DFT results

- Mo2V2C3 (R3m), at 16 GPa: MS-PBEl density of states within about 0.2 eV of the Fermi level 0.541 states/eV per atom
- HfNb2Mo (Immm), on the lattice of TiNb2Mo: r²SCAN density of states within about 0.2 eV of the Fermi level 1.002 states/eV per atom, mean Fermi velocity 4.569 10⁵ m/s
- Ta7Cr (I4/mmm): optB86b-vdW density of states within about 0.2 eV of the Fermi level 1.264 states/eV per atom
- cubic Hf<sub>7</sub>AlN<sub>2</sub> (Fm-3m), fixed Ti<sub>7</sub>AlN<sub>2</sub> cell: revTPSS density of states within about 0.2 eV of the Fermi level 0.677 states/eV per atom
- SbGaSeTe2 (R3m), at 4 GPa: rev-vdW-DF2 density of states within about 0.2 eV of the Fermi level 0.235 states/eV per atom
- orthorhombic CrRh (Pmma): GGA-PBEsol density of states within about 0.2 eV of the Fermi level 0.999 states/eV per atom, mean Fermi velocity 3.512 10⁵ m/s
- cubic CoRu<sub>2</sub>Sb (Fm-3m), +1% isotropic strain within the (111) plane: v2-sregTM density of states within about 0.2 eV of the Fermi level 0.654 states/eV per atom, mean Fermi velocity 3.044 10⁵ m/s, spin polarisation near the Fermi level 66.78 %, largest spin moment on one atom 1.734 μB
- tetragonal URuGa<sub>5</sub> (P4/mmm): HSE (remark: not the ground state; doubtful: the run may have ended in a false, metastable or unconverged electronic or spin state) density of states within about 0.2 eV of the Fermi level 0.366 states/eV per atom, spin polarisation near the Fermi level 5.76 %, largest spin moment on one atom 2.020 μB